First-principles data

Sn$_{5}$Ba (space group P6/mmm) | DFT (r2SCAN) | volume per atom 30.4 Å³ per atom
TiMg$_{2}$GeO$_{6}$ (space group R3) | SevenNet-0 (machine-learned potential) | volume per atom 10.3 Å³ per atom
ReTaS$_{2}$Te$_{2}$(1 1 0) slab (space group Imm2), t$_{film}$ = 5.1 Å | DFT (r2SCAN) (remark: doubtful: the gap is so narrow that the bands may be crossed or inverted) | theoretical smallest direct gap 0.125 eV
TiV3Al2C2 (space group P3m1) | PET-OMat-S (machine-learned potential) | Voigt–Reuss–Hill shear modulus 117.3 GPa | VRH Young's modulus 279.9 GPa | stiffness matrix element C11 301.0 GPa | stiffness matrix element C12 68.85 GPa | stiffness matrix element C13 84.69 GPa | stiffness matrix element C33 288.2 GPa
monoclinic InSe, 2D form, 2 layers thick | PBE+D3(BJ) | cleavage energy 0.52 J m⁻²
Al$_{5}$PAs$_{4}$(11$\bar{2}$0) slab (space group R3m), t$_{film}$ = 4.0 Å | DFT (PBE) | surface energy 0.58 J m⁻²
Zr$_{2}$Hf$_{3}$N$_{5}$ (space group R$\bar{3}$m), H$_\text{i}$ (q = 0), supercell size: 30 atoms, reference: pure elements | DFT (PBEsol) | formation enthalpy 1.24 eV
CdScMgSr(1 1 0) slab (space group P4mm), t$_{film}$ = 7.8 Å | DFT (PBE) | electron work function 3.03 eV
ScGa2AlO6 (space group R3) | DFT (PBE) | D$_{calc}$ 5.023 g/cm3 | mean nearest-neighbour distance 1.939 Å | lattice constant a 5.069 Å | lattice parameter c 13.70 Å | Ga–neighbour distance averaged over the 6 closest atoms 2.037 Å | Sc–neighbour distance averaged over the 6 closest atoms 2.128 Å
Sn$_{3}$Si(1 1 0) slab (space group I$\bar{4}$2d), t$_{film}$ = 5.6 Å | DFT (PBEsol) | mean nearest-neighbour distance 2.851 Å | film thickness (nucleus to nucleus) 3.557 Å | min. internuclear distance 2.774 Å
lonsdaleite (C), (0001) face, 18.7 Å film with H-terminated surfaces | HSE06@PBE | theoretical E$_{gap}$ 2.90 eV [experiment: bulk C (diamond, Fd-3m): band gap = 5.48 eV (CVD)]
TiHfO$_{4}$ (space group Pc) | SevenNet-l3i5 (machine-learned potential) (remark: doubtful) | volume per atom 11.3 Å³ per atom
Si$_{3}$GeP$_{4}$Br$_{4}$ (space group C2) | rev-vdW-DF2 | Si–neighbour distance averaged over the 2 closest atoms 2.181 Å | Ge–neighbour distance averaged over the 2 closest atoms 2.184 Å
NbTaK$_{2}$O$_{6}$ (space group Fm$\bar{3}$m), K$_\text{i}$ (q = 0), supercell size: 30 atoms, reference: pure elements | DFT (PBE) | formation enthalpy 5.31 eV
NbWSe4 (space group P-6m2), neutral Cu interstitial, under -2.4% of biaxial strain in the (0001) plane, 24-atom cell | PBE+D3(BJ) (remark: doubtful) | density of states within about 0.4 eV of the Fermi energy 0.320 states/eV per atom
AlAu$_{2}$, (110) surface slab, approximately 9 Å thick, with Zn on the outermost Al sites | DFT (LDA) | electron work function 5.16 eV
PdFe$_{3}$(0 1 0) slab (space group Cmmm), t$_{film}$ = 4.2 Å | DFT (PBE) | mean nearest-neighbour distance 2.468 Å | film thickness (nucleus to nucleus) 2.267 Å | min. internuclear distance 2.393 Å
SiSn (space group Amm2) | HSE06@PBE (remark: doubtful: the step to a band edge, which was taken from another method's bands, may not hold here) | theoretical smallest direct gap 0.825 eV
Hf4CN2 (space group I-4m2) | DFT (PBEsol) | lattice constant a 4.520 Å | lattice parameter c 9.115 Å | D$_{calc}$ 13.45 g/cm3 | mean nearest-neighbour distance 2.223 Å | min. internuclear distance 2.173 Å
MoW$_{3}$S$_{8}$ (space group P$\bar{6}$m2), V$_\text{Mo}$ (q = 0), supercell of 48 atoms | DFT (PBEsol) (remark: doubtful: the moment doesn't fit the electron count, so bands are partly filled on this k-mesh) | theoretical energy gap between occupied and unoccupied states 0.000 eV
Al$_{4}$SbAs$_{2}$P (space group P$\bar{4}$2m) | DFT (PBE) | formation energy -0.40 eV atom⁻¹
NbTaLi$_{2}$O$_{6}$ (space group R3), Cd$_\text{Li}$ (site 1 of 2), site fraction 1/8 | PET-OMat-S (machine-learned potential) | substitution energy 2.93 eV
rutile-type MnF$_{2}$, Fe$_\text{Mn}$, site fraction 1/8 | DFT (PBEsol) | lattice constant a 4.832 Å | lattice parameter c 3.271 Å | average bond length at the dopant site (6 nearest neighbors) 2.076 Å | change in cell volume per atom -1.022 %
BN, sheet | rSCAN | theoretical E$_{gap}$ 5.21 eV